* TaSnSe₂ (space group P6₃/mmc, no. 194): v2-sregTM (remark: doubtful) density of states within about 0.2 eV of the Fermi energy 0.403 states/eV per atom
* Ga3AlP3Sb (space group R3m), neutral P vacancy (next to 4 Ga), 32-atom cell: DFT (PBEsol) (remark: doubtful: the moment doesn't fit the electron count, so bands are partly filled on this k-mesh) net spin magnetic moment per cell 0.553 μ_B, largest on-site spin moment 0.070 μ_B
* K₃H₂GeNO₃ (space group P1̄, no. 2), neutral N vacancy, simulation box of 40 atoms: PBEsol0 calculated widest DOS gap near the Fermi level E_F 4.211 eV, calculated energy gap between occupied and unoccupied states 1.055 eV, net spin magnetic moment per cell 1 μ_B, largest on-site spin moment 0.033 μ_B
* Ni₂Ge₃O₈(110) surface (space group C2/m, no. 12), thickness t = 14.6 Å: vdW-DF2 net spin moment 0.31 μ_B/atom
* Ca₂PbI₆ (space group P3̄1m, no. 162), neutral I self-interstitial, simulation box of 27 atoms: HSE06+D3(BJ) calculated widest DOS gap near the Fermi level E_F 2.100 eV, calculated energy gap between occupied and unoccupied states 0.000 eV
* Ni₃N (space group P6₃22, no. 182), Pt dopant on a Ni site, 1 out of 18: PET-OMat-S (machine-learned potential) substitutional energy 0.93 eV
* tetragonal CaSi₂, La dopant on a Ca site, 1 out of 10: DFT (r2SCAN) a-axis length 4.291 Å, unit-cell edge length c 13.47 Å, average distance from the dopant site to its 12 nearest neighbors 3.212 Å, volume change per atom 0.997 %
* SrCaSi4 (space group I-4m2), (100) surface, 4.3 Å film: DFT (r2SCAN) surface energy per unit area 0.91 J/m^2
* CuAl₂O₄ (space group Fd3̄m, no. 227), Re dopant on an Al site, 1 out of 8: MACE-MPA-0 (machine-learned potential) substitutional energy 4.43 eV
* ilmenite-type ZnSnO3 (space group R-3), Hf substituting for Zn, 1 in 8: hybrid DFT (HSE06) (remark: doubtful: two programs disagree under PBEsol) substitutional energy -3.44 eV
* YZn₂Ga(101̄0) surface (space group P6₃/mmc, no. 194), thickness t = 3.7 Å: DFT (PBEsol) density of states within about 0.2 eV of the Fermi energy 0.969 states/eV per atom
* ScZr₈ (space group P6/mmm, no. 191): DFT (PBEsol) bulk modulus B 97 GPa
* La3NPBi (space group P21/m), (010) surface, 4.3 Å film: optPBE-vdW conduction band minimum below the vacuum level 2.85 eV
* SrRuGe₃(112̄0) surface (space group P6₃/mmc, no. 194), thickness t = 9.2 Å: rev-vdW-DF2 density of states within about 0.2 eV of the Fermi energy 0.550 states/eV per atom
* orthorhombic MgGeN₂ (space group Pna2₁, no. 33), Bi dopant on a Ge site, 1 out of 8: SCAN (remark: doubtful: it includes the strain energy of another functional's geometry) substitutional energy 4.40 eV
* Cd₄HgSe₂Te₃ (space group R3m, no. 160): Stillinger-Weber (force field) G_VRH 21.80 GPa, aggregate Young's modulus Y (VRH) 56.55 GPa, elastic stiffness c11 77.69 GPa, elastic stiffness c12 31.82 GPa, elastic stiffness c13 29.47 GPa, elastic stiffness c33 81.30 GPa
* In₇N₃P₃As (space group Cm, no. 8), Si dopant on an In site (site 1 of 7), 7.14% Si doping: DFT (PBEsol) density of states within about 0.4 eV of the Fermi energy 0.117 states/eV per atom
* LaPt₂Zn₃ (space group P6/mmm, no. 191), Ag dopant on a Zn site, 1 out of 18: DFT (r2SCAN) density of states within about 0.4 eV of the Fermi energy 0.435 states/eV per atom
* Na₂Li₂PbSb₂ (space group R3̄m, no. 166): DFT (PBEsol) mean atomic volume 25.3 A^3/atom
* In₂S (space group P2₁/m, no. 11): HSEsol mean atomic volume 23.7 A^3/atom
* Zr₂V₃W (space group R3̄m, no. 166), neutral Zr vacancy, simulation box of 24 atoms: DFT (r2SCAN) density of states within about 0.4 eV of the Fermi energy 1.341 states/eV per atom
* Ca₃Ni₄Si₄N₃ (space group I4/mmm, no. 139), Al dopant on a Si site (site 1 of 2), 25% Al doping: rVV10 density of states within about 0.4 eV of the Fermi energy 0.282 states/eV per atom
* Hf₂ZrRhAu₂Al₃ (space group Amm2, no. 38), neutral Hf antisite on the Al site (site 2 of 2), simulation box of 36 atoms: r2SCAN+SOC density of states within about 0.4 eV of the Fermi energy 0.447 states/eV per atom
* KMnF₃, (100) surface slab, thickness ≈ 9 Å, Br substituted for the outermost F: hybrid DFT (HSE06) calculated energy band gap 4.13 eV